r2SCAN+rVV10 gives a substitutional Mg impurity at the Ag site in Co2AgCu2 (R-3m, No. 166) (1 in every 7 substituted) (remark: doubtful) a total magnetic moment per cell of 25.8 μB.